DFT results

Calculations on the (N_O–N_O) defect complex in MgO (Fm-3m) (charge +3, spin 1/2, about C2v symmetry, nucleus: Mg with 5 O at 1.97 to 2.13 Å and 1 N at 2.17 Å, 2.17 Å from the atom with the most spin, mean of 2 alike) with PBEsol on HSE06 geometries (remark: the isotropic part lacks core polarization) yield a ²⁵Mg isotropic hyperfine coupling constant of -6.96 MHz and a ²⁵Mg axial hyperfine parameter b (A∥ = a + 2b) of -1.05 MHz.

With LAK on r2SCAN geometries, we obtain for an O atom (bonded to 1 In, 1 Ga and 2 Zn; 2.74 Å from the defect) at interstitial H (charge -1; as H on metal; nearest metals Ga at 1.7 Å, Zn at 1.7 Å, Zn at 2.7 Å, Ga at 3.3 Å and Ga at 3.3 Å) in InGaZnO4 with an amorphous structure (remark: such values missed their lab check; a learned potential made the glass; usually not the lowest form at this charge; includes a lasting rearrangement of the glass) a ¹⁷O quadrupole coupling C_Q (eQV_zz/h) of 1.14 MHz.

Calculations on polar orthorhombic (Pca21) Hf0.5Zr0.5O2 with Ga on 3.12% of the cation sites and F on 1.56% of the anion sites (zero external stress, random alloy modelled by one Zr16Hf15GaO63F SQS) with HSE06 (remark: not checked against measurements) yield a direction-averaged optical permittivity of 4.51.

With r2SCAN, we obtain for a single interstitial In atom in a-TiB2 (relaxation started from the biggest holes in the network, averaged over sites) (remark: a learned potential made the glass) a net Bader charge on In in the relaxed resting position of 0.49 e, an atoms-in-molecules (AIM) volume of In at its stable site of 16.5 Å^3, a local moment on the In atom at its resting site of 0 μ_B and a first-neighbour distance of the In atom at its local energy minimum of 2.33 Å.

With rev-vdW-DF2, we obtain for the reaction NiCp(NO)* → Ni(Cp)* + NO* on Si-terminated NiSi2(111) precovered with 2.6 N(CH3)2 per nm² (lateral cell area: 1.15 nm²) (remark: this method missed its lab check on clean surfaces' barriers) a barrier height from the adsorbed reactant to the transition state of 0.41 eV and a TS energy vs. gas-phase reactant of -0.82 eV.

Calculations on W substituting for Ru at the coincidence interface of RuAl(110) with Si-terminated 3C-SiC(111) (one solute atom per 1.64 nm², matched at 13:20 surface cells, rotated by 16.1°, SiC strained by 0.8% and -1.3%) with r2SCAN (remark: this method missed its lab check; an idealized interface, with no sites tried inside the SiC; the host has moments that may be an artifact) yield a solute-induced change in the work of separation per solute atom in the Rice-Wang model, solute on the RuAl side after fracture (negative = embrittling) of -0.81 eV and a solute-induced change in the work of separation per unit area, with the solute left on the RuAl fracture surface of -0.08 J/m².

Calculations on the (11-20) TiB2 surface (P6/mmm) (AlB2 structure type, 16.6 Å relaxed slab, surface cell 1×1, mixed Ti+B terminations, cleavage spacing 1.51 Å, Ti atom lying 1.50 Å below the outermost atom) with r2SCAN yield an outward displacement from the ideal bulk position of 0.03 Å, a displacement parallel to the surface from the ideal bulk site of 0.00 Å, a q_Bader of 1.53 e and a d_min(Ti-B) of 2.329 Å.

With HSE06 on r2SCAN geometries, we obtain for an O atom (bonded to 2 Ga and 1 Zn at 1.85 to 1.91 Å) in amorphous gallium zinc oxide with an atomic Ga:Zn ratio of 1:1 (quenched sample no. 4, free of defects) (remark: such values missed their lab check; a learned potential made the glass) a ¹⁷O quadrupole coupling C_Q (eQV_zz/h) of 5.65 MHz.